Calculated properties

At the ωB97M-V//ωB97X-D3(BJ) level, the gas-phase abstraction Al(CH3CH(CH3)O)(CH3)2 + CF3 → Al(CH3CH(CH3)O)(CH2)(CH3) + CHF3 (remark: this method missed its lab check on activation energies) shows an enthalpy barrier at 298 K with respect to the free reactants on the doublet potential energy surface of 26.8 kJ mol⁻¹.
According to ωB97M-V//ωB97X-D3(BJ), the gas-phase protolysis Mo((CH3)3CN)2Cl2 + HCOOH → Mo((CH3)3CN)2(HCOO)Cl + HCl (remark: this method missed its lab check on activation energies; a lower saddle may exist) has a H(TS) − H(separated reactants) at 298 K on the singlet (S = 0) surface of 20.7 kJ mol⁻¹.
According to PBE0-D3(BJ)//ωB97X-D3(BJ), TaI₅ + H₂O₂ → Ta(OOH)I₄ + HI (gas-phase protonolysis) (remark: the same calculation in ωB97M-V missed its lab check on activation energies) has a H(TS) − H(separated reactants) at 298 K on the singlet (S = 0) surface of 21.6 kJ mol⁻¹.
According to optB88-vdW//PBE0-D3(BJ), the gas-phase reaction CH2CCHCHCHCCH → CHCCHCCHCCH + H2 (remark: the same calculation in ωB97M-V missed its lab check on main-group barriers) has an activation enthalpy ΔH‡ at 298 K, one step of 327.9 kJ mol⁻¹.
According to CCSD(T)//ωB97X-D3(BJ), the homogeneous gas reaction of IrCl₃ with N₂O yielding IrOCl₃ and N₂ by transfer of an oxygen atom (remark: the same calculation in ωB97M-V missed its lab check on activation energies; strong spin-orbit coupling is left out; a far lower saddle may exist; its basis overbinds saddles with such heavy atoms, so the barrier is probably too low) has a H(TS) − H(separated reactants) at 298 K on the singlet (S = 0) surface of 61.4 kJ mol⁻¹.
According to r2SCAN-D4//ωB97X-D3(BJ), the gas-phase protolysis AlH(CH3)(NH2) + NH3 → AlH(NH2)2 + CH4 (remark: the same calculation in ωB97M-V missed its lab check on activation energies) has a H(TS) − H(separated reactants) at 298 K on the singlet (S = 0) surface of 18.9 kJ mol⁻¹.
According to r2SCAN-D4//ωB97X-D3(BJ), the homogeneous gas reaction in which PtCl₂(CO)₂ and SiF₄ swap ligands to yield PtClF(CO)₂ and SiClF₃ (remark: not checked against measurements) has a H(TS) − H(separated reactants) at 298 K on the singlet (S = 0) surface of 124.0 kJ mol⁻¹.
At the r2SCAN-D4//ωB97X-D3(BJ) level, the gas-phase protolysis Ni(CH2CHCH2)2 + HI → Ni(CH2CHCH2)I + CH3CHCH2 (remark: the same calculation in ωB97M-V missed its lab check on activation energies) shows a H(TS) − H(separated reactants) at 298 K on the singlet (S = 0) surface of -19.3 kJ mol⁻¹.
At the PBE0-D3(BJ)//ωB97X-D3(BJ) level, BCl₂OH + H₂O → BCl(OH)₂ + HCl (gas-phase protonolysis) (remark: the same calculation in ωB97M-V missed its lab check on activation energies) shows a H(TS) − H(separated reactants) at 298 K on the singlet (S = 0) surface of 34.3 kJ mol⁻¹.
According to PW6B95-D3(BJ)//ωB97X-D3(BJ), the gas-phase protolysis Sc(Me-amd)3 + H2O2 → Sc(Me-amd)2(OOH) + HMe-amd (HMe-amd: N,N'-dimethylacetamidine, Me-amd: N,N'-dimethylacetamidinate) (remark: the same calculation in ωB97M-V missed its lab check on activation energies; the saddle lies below the separated products) has a H(TS) − H(separated reactants) at 298 K on the singlet (S = 0) surface of -56.9 kJ mol⁻¹.
According to r2SCAN-D4//ωB97X-D3(BJ), the gas-phase oxidative addition Rh(EtCp)(CO) + CH3CH2I → Rh(C2H5)(EtCp)I(CO) (remark: the same calculation in ωB97M-V missed its lab check on activation energies; backside and radical paths weren't searched) has a H(TS) − H(separated reactants) at 298 K on the singlet (S = 0) surface of -42.3 kJ mol⁻¹.
At the PW6B95-D3(BJ)//ωB97X-D3(BJ) level, MoO₂(NH₂)Cl + NH₃ → MoO₂(NH₂)₂ + HCl (gas-phase protonolysis) (remark: the same calculation in ωB97M-V missed its lab check on activation energies; the saddle lies below the separated products) shows a H(TS) − H(separated reactants) at 298 K on the singlet (S = 0) surface of 58.4 kJ mol⁻¹.
According to r2SCAN-D4//ωB97X-D3(BJ), the gas-phase protolysis SiHCl2I + HI → SiCl2I2 + H2 (remark: the same calculation in ωB97M-V missed its lab check on activation energies) has a H(TS) − H(separated reactants) at 298 K on the singlet (S = 0) surface of 158.2 kJ mol⁻¹.
According to PBE0-D3(BJ)//ωB97X-D3(BJ), the homogeneous gas reaction in which TaH₂(CH₃)Cl₂ and SiH₄ swap ligands to yield TaH₃Cl₂ and SiH₃CH₃ (remark: not checked against measurements) has a H(TS) − H(separated reactants) at 298 K on the singlet (S = 0) surface of 73.0 kJ mol⁻¹.
At the ωB97M-V//ωB97X-D3(BJ) level, the gas-phase abstraction reaction of SiCl(CH₃)₃ with CH₃ to give SiCl(CH₂)(CH₃)₂ and CH₄ (remark: this method missed its lab check on activation energies) shows an enthalpy barrier at 298 K with respect to the free reactants on the doublet potential energy surface of 50.9 kJ mol⁻¹.
At the PBE0-D3(BJ)//ωB97X-D3(BJ) level, ReF₆ + CH₃OH → Re(CH₃O)F₅ + HF (gas-phase protonolysis) (remark: the same calculation in ωB97M-V missed its lab check on activation energies; strong spin-orbit coupling is left out) shows an enthalpy barrier at 298 K with respect to the free reactants on the doublet potential energy surface of 33.0 kJ mol⁻¹.
At the ωB97M-V//ωB97X-D3(BJ) level, the gas-phase oxidative addition Ru(chd)(CO)2 + H2S → RuH(chd)(SH)(CO)2 (chd: 1,3-cyclohexadiene) (remark: this method missed its lab check on activation energies) shows a H(TS) − H(separated reactants) at 298 K on the singlet (S = 0) surface of -32.2 kJ mol⁻¹.
According to r2SCAN-D4//ωB97X-D3(BJ), Ta(CH₃)₂Cl₃ + HCl → Ta(CH₃)Cl₄ + CH₄ (gas-phase protonolysis) (remark: the same calculation in ωB97M-V missed its lab check on activation energies) has a H(TS) − H(separated reactants) at 298 K on the singlet (S = 0) surface of 15.5 kJ mol⁻¹.
According to PBE0-D3(BJ)//ωB97X-D3(BJ), the gas-phase protolysis TaH3Cp2 + N2H4 → TaH3(NH2NH)Cp + CpH (remark: the same calculation in ωB97M-V missed its lab check on activation energies) has a H(TS) − H(separated reactants) at 298 K on the singlet (S = 0) surface of 125.5 kJ mol⁻¹.
At the CCSD(T)//ωB97X-D3(BJ) level, the homogeneous gas reaction in which BBr₃ and SiH₂I₂ swap ligands to yield BBr₂I and SiH₂BrI (remark: not checked against measurements; its basis overbinds saddles with such heavy atoms, so the barrier is probably too low) shows a H(TS) − H(separated reactants) at 298 K on the singlet (S = 0) surface of 107.0 kJ mol⁻¹.
At the r2SCAN-D4//ωB97X-D3(BJ) level, gas-phase PH₃ activation by RhCl(PF₃) through oxidative addition to yield RhH(PH₂)Cl(PF₃) (remark: the same calculation in ωB97M-V missed its lab check on activation energies) shows an enthalpic barrier at 298 K from infinitely separated reactants along the triplet reaction path of -75.4 kJ mol⁻¹.
According to PBE0-D3(BJ)//ωB97X-D3(BJ), gas-phase H₂S activation by W(CO)₅ through oxidative addition to yield WH(SH)(CO)₅ (remark: the same calculation in ωB97M-V missed its lab check on activation energies) has a H(TS) − H(separated reactants) at 298 K on the singlet (S = 0) surface of -26.6 kJ mol⁻¹.
According to CCSD(T)//ωB97X-D3(BJ), HfI₄ + HBr → HfBrI₃ + HI (gas-phase protonolysis) (remark: the same calculation in ωB97M-V missed its lab check on activation energies; its basis overbinds saddles with such heavy atoms, so the barrier is probably too low) has a H(TS) − H(separated reactants) at 298 K on the singlet (S = 0) surface of 22.6 kJ mol⁻¹.
According to PBE0-D3(BJ)//ωB97X-D3(BJ), the gas-phase abstraction Ir(EtCp)(CO)2 + H → Ir(cyclo[C(CHCH3)CHCHCHCH])(CO)2 + H2 (remark: the same calculation in ωB97M-V missed its lab check on activation energies) has an enthalpy barrier at 298 K with respect to the free reactants on the doublet potential energy surface of 9.4 kJ mol⁻¹.